Simulation summary

[r²SCAN+rVV10] single Cu adatom on Ta(110) covered by one pseudomorphic Mo layer (remark: the added element's arrangement is assumed): d(ad–Mo), shortest, most stable site = 2.50 Å, adsorption height at the most stable site, measured from the clean surface's topmost atom = 1.75 Å, Bader charge at the lowest-energy site = -0.32 e, magnitude of the adatom's Hirshfeld magnetic moment (spin only) at the lowest-energy site = 0.00 Bohr magnetons
[DFT (r2SCAN)] germanium at the coincidence-lattice interface of copper (111) with the nitrogen-terminated (111) face of TiN, areal solute density 1/0.66 nm⁻², commensurate 4:3 surface cells, θ = 30°, ε(TiN) = -2.4%, -2.4% (remark: not checked against measurements; an idealized interface, with no sites tried inside the TiN): free-surface segregation energy, solute on the TiN fracture surface, referenced to a substitutional site in bulk copper (negative if bound) = -1.71 eV
[HSE06 on r²SCAN+rVV10 geometries] wurtzite AlN with Sc on 27.1% of the cation sites, stress-free, one quasi-random Al35Sc13N48 cell, lowest unconstrained path found for polarization reversal in 48 formula units (remark: not checked against measurements): polarization switching barrier = 69.8 meV per formula unit
[scalar-relativistic Hartree-Fock] pair of neutral Cd and W atoms in vacuum, lowest electronic state found, head-on collision, vs. center-of-mass energy (remark: not checked against measurements): closest-approach distance at 300 eV = 0.974 Å, closest-approach distance at 1000 eV = 0.735 Å, closest-approach distance at 3000 eV = 0.540 Å
[ωB97M-V/SMD//B3LYP-D4] Si nitride Si-N scission by H3PO4 (Si(NH2)3-NHSi(NH2)3 cluster, aqueous phase), 3 additional explicit water molecules, 1 M etchant, associative mechanism (remark: this method missed its lab check; probably overstates the barrier, as another protonated group would leave first; ωB97M-V's Si-N barriers are far below those from measured etch rates): Gibbs free energy barrier at 25 °C (largest rise from the reactants or any preceding minimum) = 36.7 kJ mol⁻¹, log10 of the reaction rate per bond in 1/s from the Eyring equation at 25 °C with 1 M etchant = 6.4
[RPBE//rev-vdW-DF2] the reaction Ru(Me-amd)2* + H* → Ru(Me-amd)* + HMe-amd* on Ru(10-11), HMe-amd: N,N'-dimethylacetamidine, Me-amd: N,N'-dimethylacetamidinate (remark: the saddle is only one stage's, and another may be higher; DFT didn't follow the whole path): barrier height from the separately adsorbed reactants = 2.14 eV
[scalar-relativistic Hartree-Fock] pair of neutral Mn and Ag atoms in vacuum, lowest electronic state found, head-on collision, vs. center-of-mass energy (remark: not checked against measurements): closest-approach distance at 1 eV = 2.178 Å, closest-approach distance at 3 eV = 1.956 Å, closest-approach distance at 10 eV = 1.663 Å, closest-approach distance at 30 eV = 1.391 Å, closest-approach distance at 100 eV = 1.072 Å, closest-approach distance at 300 eV = 0.822 Å
[r²SCAN+rVV10] β-Si3N4(0001) with 6.0 NH2/nm² and 6.0 NH/nm², band of the bend of NH bonded to two Si (the lower in wavenumber of 2 such; one mode per cell) at the reacting site before the step N-H* + SiMe2(NMe2)2 → N-SiMe2(NMe2)* + HNMe2, supercell cross-section 1.5 nm² (remark: not checked against measurements; less sure, as it couples to atoms that were held): IR band intensity per simulation cell (electric field along the surface normal) = 0.1 km/mol
[r²SCAN+rVV10] clean (110) facet of Mo, reaction MoCl5 → MoCl4* + Cl* at a full inhibitor layer of 1-hexyne (bound by BuCCH → C6H9* + ½ H2; 5.9 per nm²), less one molecule per cell,, simulation cell cross-section 1.54 nm² (remark: not checked against measurements; from a constrained structure, not a true saddle; the inhibitors move aside, over an unknown barrier; the top may be a constrained point on the way into the layer): transition-state level, with the zero of energy at the separated reactants = -0.83 eV
[r²SCAN+rVV10] one molybdenum atom on an unsupported 1H-MoS2 monolayer with a pair of sulfur vacancies stacked directly above one another in the two faces (remark: this method missed its lab check): maximum binding energy over all sites, relative to the free atom (positive = bound) = 3.54 eV, ETS − E_free atom for penetration through the sheet = -0.85 eV, energy relative to bulk Mo at its deepest site = 2.45 eV, transition-state energy for passing through the sheet, relative to bulk Mo = 5.14 eV, relative energy of the deepest site (zero: adatom on pristine sheet) = -2.36 eV, energy of the penetration transition state referenced to the adatom on the pristine sheet = 0.33 eV
[DFT (r2SCAN)] amorphous In-Zn-O with In:Zn = 1:3, Zn atom (bonded to 5 O at 1.98 to 2.47 Å), quenched, defect-free, sample ID 3 (remark: such values missed their lab check; a learned potential made the glass): QCC C_Q for Zn-67 = 17.7 MHz, EFG tensor asymmetry = 0.24
[DFT (LDA)] wurtzite AlN with B on 8.33% of the cation sites, (0001) film at -3% biaxial strain, one quasi-random Al44B4N48 cell (remark: not checked against measurements): unit-cell dimension a = 2.954 Å, lattice constant c = 4.961 Å
[binary-encounter-Bethe (BEB) theory on Hartree-Fock orbitals with an ωB97M-V threshold] gaseous TiH2F, name: fluorodihydridotitanium (remark: not checked against measurements; Hartree-Fock's electronic state may differ from DFT's; an electronic state is unsure): Maxwellian electron-impact ionization rate coefficient at Te = 2 eV = 1.7e-16 m³/s, Maxwellian electron-impact ionization rate coefficient at Te = 3 eV = 1.3e-15 m³/s, Maxwellian electron-impact ionization rate coefficient at Te = 5 eV = 7.7e-15 m³/s, Maxwellian electron-impact ionization rate coefficient at Te = 10 eV = 3.8e-14 m³/s
[PBEsol on rescaled r²SCAN geometries] orthorhombic nickel monosilicide (NiSi) (space group Pnma), unsupported (100) film with a thickness of 0.77 nm, made, 12 atomic layers, Si termination top and bottom, bulk-truncated d12(Si–Ni) = 0.87 Å, ordered N adatoms (5.4 nm⁻²) on the top face only, 300 K, I ∥ [010] (remark: not checked against measurements; partly reconstructed from the ideal cut): G_ball/W = 6.09 G₀/nm, specific ballistic conductance Gb/A = 0.616 ×10¹⁵ S/m², per-area ballistic conductance ratio (G/A)/(G/A)_bulk = 1.07, conductivity normalised by its bulk value at the same constant τ = 0.738, ballistic conductance relative to the clean film along the same crystal direction = 0.932
[DFT (r2SCAN)] quartz (silica) (space group P3221), C_O-N_O, charge 0, C1 symmetry, local vibrational mode: the 2nd highest of 2, shared by the defect's C and N, in a phonon gap (remark: its lab check passed, but had no case like this): ν_harm(¹⁵N) − ν_harm(¹⁴N) for isotopic substitution of the defect N = -7.1 cm-1, ¹²C→¹³C isotope shift of the harmonic frequency for the defect's C atom = -12.0 cm-1
[rev-vdW-DF2//r²SCAN+rVV10] bare TiN(100), reaction MoOCl4 → MoOCl3* + Cl* at a full inhibitor layer of acetylacetone (enol) (bound by Hacac → C5H7O2* + ½ H2; 3.4 per nm²), 1.78 nm² cell (remark: not checked against measurements; a product has no bond to the surface, and might desorb; its electronic state is in doubt): reaction energy from the separated reactants to the adsorbed products = -1.68 eV